Compound  Space group  Case  Theory  Result  measured
Sr$_{3}$Ge$_{2}$O$_{7}$  I4/mmm, No. 139  -  r2SCAN+rVV10  largest eigenvalue of κ$_{lat}$ (r2SCAN, phonon BTE, T = 300 K) 9.99 W m-1 K-1  -
silicon-I  -  temperature: 300  r²SCAN  largest eigenvalue of κ$_{lat}$ (r2SCAN, phonon BTE, T = 300 K) 162.91 W m-1 K-1; isotopically pure average lattice thermal conductivity at room temperature (r2SCAN, BTE) 172.88 W m-1 K-1; proportion of heat-carrying phonon scattering due to four-phonon interactions in an r2SCAN BTE calculation at room temperature 7.2 %; phonon mean free path at which the normalized cumulative κ$_{L}$ reaches 0.5 (BTE with r2SCAN, T = 300 K) 466.8 nm; lattice thermal conductivity κ$_{a}$ at room temperature from r2SCAN BTE calculations 162.91 W m-1 K-1; component of the lattice thermal conductivity tensor along b at room temperature (DFT-r2SCAN, BTE) 162.91 W m-1 K-1  thermal conductivity 150 W/(m K) (diamond cubic, 300 K)
CuIn3Sb2Te2  P-4m2  -  r2SCAN+rVV10  largest eigenvalue of κ$_{lat}$ (r2SCAN, phonon BTE, T = 300 K) 7.55 W m-1 K-1; gain in phonon thermal conductivity at room temperature on removing isotope scattering (r2SCAN with a dispersion correction) 0.82 %  -
Mg$_{5}$CdO$_{6}$  P$\bar{3}$m1, No. 164  temperature: 300  r²SCAN  largest eigenvalue of κ$_{lat}$ (r2SCAN, phonon BTE, T = 300 K) 16.93 W m-1 K-1; isotopically pure average lattice thermal conductivity at room temperature (r2SCAN, BTE) 14.34 W m-1 K-1; proportion of heat-carrying phonon scattering due to four-phonon interactions in an r2SCAN BTE calculation at room temperature 8.6 %; phonon mean free path at which the normalized cumulative κ$_{L}$ reaches 0.5 (BTE with r2SCAN, T = 300 K) 11.7 nm; lattice thermal conductivity κ$_{a}$ at room temperature from r2SCAN BTE calculations 16.93 W m-1 K-1; component of the lattice thermal conductivity tensor along b at room temperature (DFT-r2SCAN, BTE) 16.93 W m-1 K-1  -
NiSi$_{3}$P$_{4}$  I$\bar{4}$2m, No. 121  -  r²SCAN  largest eigenvalue of κ$_{lat}$ (r2SCAN, phonon BTE, T = 300 K) 48.62 W m-1 K-1  -
MgB$_{2}$O$_{4}$ (magnesium metaborate)  C2/c, No. 15  -  r²SCAN  largest eigenvalue of κ$_{lat}$ (r2SCAN, phonon BTE, T = 300 K) 30.45 W m-1 K-1  -
K$_{3}$SbSe$_{3}$  P2$_{1}$3, No. 198  -  r2SCAN+rVV10  largest eigenvalue of κ$_{lat}$ (r2SCAN, phonon BTE, T = 300 K) 0.42 W m-1 K-1  -
Zr$_{3}$GeO$_{8}$  P$\bar{4}$3m, No. 215  -  r²SCAN  largest eigenvalue of κ$_{lat}$ (r2SCAN, phonon BTE, T = 300 K) 7.65 W m-1 K-1  -
CdBe4Te5  I-4m2  -  r²SCAN  largest eigenvalue of κ$_{lat}$ (r2SCAN, phonon BTE, T = 300 K) 13.77 W m-1 K-1  -
ordered In$_{0.75}$Al$_{0.25}$N  Cm, No. 8  -  r²SCAN  largest eigenvalue of κ$_{lat}$ (r2SCAN, phonon BTE, T = 300 K) 67.61 W m-1 K-1  -
ordered Cd$_{0.8}$Zn$_{0.2}$Te  R3m, No. 160  -  r²SCAN  largest eigenvalue of κ$_{lat}$ (r2SCAN, phonon BTE, T = 300 K) 3.96 W m-1 K-1  -
InAsSe  Pnma, No. 62  -  r2SCAN+rVV10  largest eigenvalue of κ$_{lat}$ (r2SCAN, phonon BTE, T = 300 K) 10.93 W m-1 K-1; gain in phonon thermal conductivity at room temperature on removing isotope scattering (r2SCAN with a dispersion correction) 0.72 %  -
ordered Mg$_{0.2}$Cd$_{0.8}$Te  I$\bar{4}$m2, No. 119  -  r2SCAN+rVV10  largest eigenvalue of κ$_{lat}$ (r2SCAN, phonon BTE, T = 300 K) 3.77 W m-1 K-1  -
KLiZnO$_{2}$  C2/m, No. 12  -  r2SCAN+rVV10  largest eigenvalue of κ$_{lat}$ (r2SCAN, phonon BTE, T = 300 K) 6.66 W m-1 K-1; r²SCAN+vdW ratio κ$_{ph}$(50 nm grains)/κ$_{ph}$(bulk) at room temperature 68.9 %  -
Al2GeSe  Pna21  temperature: 300  r²SCAN  largest eigenvalue of κ$_{lat}$ (r2SCAN, phonon BTE, T = 300 K) 19.72 W m-1 K-1; isotopically pure average lattice thermal conductivity at room temperature (r2SCAN, BTE) 20.05 W m-1 K-1; proportion of heat-carrying phonon scattering due to four-phonon interactions in an r2SCAN BTE calculation at room temperature 8.6 %; phonon mean free path at which the normalized cumulative κ$_{L}$ reaches 0.5 (BTE with r2SCAN, T = 300 K) 239.3 nm; lattice thermal conductivity κ$_{a}$ at room temperature from r2SCAN BTE calculations 17.93 W m-1 K-1; component of the lattice thermal conductivity tensor along b at room temperature (DFT-r2SCAN, BTE) 19.72 W m-1 K-1  -
ZnAl$_{2}$GeN$_{4}$  I$\bar{4}$2m, No. 121  -  r²SCAN  largest eigenvalue of κ$_{lat}$ (r2SCAN, phonon BTE, T = 300 K) 81.78 W m-1 K-1  -